DFT results

Task: estimate the rev-vdW-DF2 result for a slab model of the (100) surface of SrInN (approximately 10 Å thick, indexed in the ordered unit cell, with Ag on the outermost In sites).
Answer: workfunction 3.3 eV